Simulation summary

reaction N2H4* → 2 NH2* on Ru(0001) precovered with 1.3 (EtCp) per nm², 1.59 nm² cell by rev-vdW-DF2 (remark: this method missed its lab check on clean surfaces' barriers; the clean surface's cell may differ in width) => energy of the transition state less that on the clean surface, both relative to the gas 0.30 eV
gas-phase dissociative electron attachment e⁻ + GaH(OEt) → GaH⁻ + OEt by B2GP-PLYP-D3(BJ)//ωB97X-D3(BJ) (remark: not checked against measurements; a structure keeps a stray imaginary mode) => thermochemical threshold energy at 0 K 2.35 eV
Ir(111) surface reaction H* + ZnF* → HF* + Zn* by harmonic transition-state theory on RPBE//rev-vdW-DF2 (remark: the saddle is only one stage's, and another may be higher; DFT didn't follow the whole path) => log10 of the forward rate constant in s⁻¹ (200 °C, per site at unit coverages) 2.8, log10 of the forward rate constant in s⁻¹ (300 °C, per site at unit coverages) 4.4, log10 of the forward rate constant in s⁻¹ (400 °C, per site at unit coverages) 5.5, log10 of the backward rate constant in s⁻¹ (300 °C, per site at unit coverages) 11.3
coincidence interface of Mo(110) with Ta-terminated WC-type TaN(0001), matched at 15:14 surface cells, rotated by 0.4°, TaN strained by 1.4% and -0.7% by r²SCAN+rVV10 (remark: not checked against measurements; an idealized interface) => work of cleaving inside the Mo, leaving its interfacial layer attached 6.72 J/m²
fluorine interstitial (F_i) in low-density amorphous InGaZnO4, density 5.24 g/cc, at a site where it rests at charge -1 as a fluoride ion, with F bonded to Ga at 1.96 Å, In at 2.38 Å, In at 2.54 Å, Fermi level at the conduction band minimum, against ½F2 by DFT-HSE06 (remark: a learned potential made the glass; not checked against measurements; one site in one model) => formation energy (charge -1) -3.19 eV
gaseous PdO(OH), name: hydroxooxopalladium by B2GP-PLYP-D3(BJ)//ωB97X-D3(BJ) (remark: not checked against measurements) => vertical ionization energy 10.26 eV, adiabatic ionization energy 10.13 eV, vertical electron affinity 3.08 eV, adiabatic electron affinity 3.19 eV, anion vertical detachment energy 3.28 eV
monoclinic P21/c Hf0.5Zr0.5O2 with 3.12% cation-site Sr doping and 1.56% of O sites vacant for charge compensation, stress-free, one quasi-random Zr16Hf15SrO63 cell by DFT (LDA) (remark: not checked against measurements) => energy relative to the polar Pca21 phase -29.7 meV per formula unit
methylated amorphous SiO2 (a model of SiOCH), with 2.8 Si-CH3 and 1.4 OH per nm², reaction O-H* + AlEt3 → O-AlEt2* + C2H6 (AlEt3 = triethylaluminium), 1.45 nm² cell, gas at 10 Pa by transition-state theory on rev-vdW-DF2//r²SCAN+rVV10 (remark: this method missed its lab check on sticking probabilities; one patch of a glass that a learned potential made; the slab may have a lower form) => log10 of the net rate per site in s⁻¹, ignoring competing reactions (150 °C) 4.4, log10 of the net rate per site in s⁻¹, ignoring competing reactions (250 °C) 4.2, log10 of the net rate per site in s⁻¹, ignoring competing reactions (350 °C) 3.6, log10 of the net rate per site in s⁻¹, ignoring competing reactions (450 °C) 2.9